{"compound": "amorphous SiO2 (1.4 free OH per nm²)", "system": "ligand transfer O* + COCl2 → O-COCl* + Cl*, which hands Cl to a top Si atom (originally bonded to 4 O), cell area 1.45 nm²", "method": "transition-state theory on HSE06-D3(BJ)//r²SCAN+rVV10", "remark": "not checked against measurements; one patch of a glass that a learned potential made; the site is in a strained three-membered ring; the surface is metastable, as it has a lower form", "log10 of the rate of crossing the barrier in s⁻¹ (from the gas at 1 Torr, per free site, 150 °C)": -13.1, "log10 of the rate of crossing the barrier in s⁻¹ (from the gas at 1 Torr, per free site, 250 °C)": -10.5, "log10 of the rate of crossing the barrier in s⁻¹ (from the gas at 1 Torr, per free site, 350 °C)": -8.7, "log10 of the rate constant of crossing the barrier in s⁻¹ (from the adsorbed state, 150 °C)": -7.6, "log10 of the rate constant of crossing the barrier in s⁻¹ (from the adsorbed state, 250 °C)": -3.9, "log10 of the rate constant of crossing the barrier in s⁻¹ (from the adsorbed state, 350 °C)": -1.3}